TiTaNb2 [Pmmm, #47], lattice fixed to that of TiTaW2 by r2SCAN → mean distance to the nearest neighbour 2.758 Å, mean distance from the Nb site to its 8 nearest neighbours 2.772 Å